DFT results

YMo2Fe10 in Immm; r²SCAN; Fermi-level density of states: 0.58 per eV per atom
orthorhombic radium lead selenide RaPb$_2$Se$_3$ in No. 71; r2SCAN+rVV10; CBM effective mass: 0.24 mₑ
HfTiAs in Pnma; r²SCAN; Fermi-level density of states: 0.63 per eV per atom
tetragonal indium aluminum nitride InAlN$_2$ in No. 122; r²SCAN; r²SCAN energy gap without spin-orbit interaction: 1.81 eV [experimental value: Al0.5In0.5N (alloy, wurtzite, P63mc): optical gap = 2.56 eV (film, sputtered on sapphire, degenerate n-type 10^20-10^21 cm-3, Burstein-Moss shifted)]
monoclinic lithium protactinium uranium sulfide Li$_3$PaU$_2$S$_6$ in No. 12; r²SCAN; net spin moment: 0.0 μB/atom
LaZn2 in Imma; r²SCAN; product of resistivity and electron mean free path along the least favourable axis: 15.3 ×10⁻¹⁶ Ω m²
triclinic C$_5$H$_{11}$NO$_5$S in No. 2; r2SCAN+rVV10; E_above_hull: 253 meV/atom; E$_{coh}$: 4.24 eV per atom; theoretical density: 1.70 g/cm³
Sr3RhTiO7 in I4mm; r²SCAN; plasma frequency: 2.17 eV; rms Fermi velocity ⟨v_F²⟩^(1/2): 3.66 ×10⁵ m/s; bulk resistivity × electron mean free path: 39.9 ×10⁻¹⁶ Ω m²; plasma frequency along the direction where it is lowest: 0.06 eV; ħω_p (max): 2.66 eV; resistivity × MFP along the best axis: 26.6 ×10⁻¹⁶ Ω m²
triclinic C$_{20}$H$_{22}$N$_2$O$_{10}$ in No. 2; r2SCAN+rVV10; CBM effective mass: 1.80 mₑ
YBiCu2O2S2 in P4mm; r²SCAN; per-atom electron population of the occupied Y(4d) states: 1.3; barycentre of the filled part of the Y 4d band referenced to the valence band edge E$_v$: -4.43 eV; per-atom electron population of the occupied Bi(6s) states: 1.8; barycentre of the filled part of the Bi 6s band referenced to the valence band edge E$_v$: -9.80 eV; per-atom electron population of the occupied Bi(6p) states: 1.4; barycentre of the filled part of the Bi 6p band referenced to the valence band edge E$_v$: -5.17 eV
monoclinic RbTlGeSe$_3$ in No. 12; r2SCAN+rVV10; barycentre of the filled part of the Ge 4s band referenced to the valence band edge E$_v$: -9.31 eV; per-atom electron population of the occupied Ge(4p) states: 2.3; per-atom electron population of the occupied Se(4p) states: 4.6; barycentre of the filled part of the Se 4p band referenced to the valence band edge E$_v$: -1.82 eV
tetragonal Y-Ag-Sn compound Y$_4$Ag$_3$Sn in No. 139; r²SCAN; ε$_2$ at 0.5 eV excluding the intraband (Drude) term: 68; ε$_2$ at 0.75 eV excluding the intraband (Drude) term: 24; ε$_2$ at 1 eV excluding the intraband (Drude) term: 18; ε$_2$ at 1.25 eV excluding the intraband (Drude) term: 20; ε$_2$ at 1.5 eV excluding the intraband (Drude) term: 17; ε$_2$ at 2 eV excluding the intraband (Drude) term: 13